Within ωB97M-V//ωB97X-D3(BJ), gaseous MnF (name: manganese monofluoride) is found to have a manganese 4s content of the orbital vacated by vertical electron removal of 76 %, a fluorine 2p content of the orbital vacated by vertical electron removal of 6 %, a residual weight of the vertically ionized orbital after projecting out the occupied free-atom shells of 14 % and an rms radius of the hole orbital for vertical ionization of 1.7 Å.

Within ωB97M-V//ωB97X-D3(BJ), gaseous Mn(EtCp) (name: (ethylcyclopentadienyl)manganese) is found to have a manganese 4s content of the orbital vacated by vertical electron removal of 87 %, a residual weight of the vertically ionized orbital after projecting out the occupied free-atom shells of 8 % and an rms radius of the hole orbital for vertical ionization of 1.8 Å.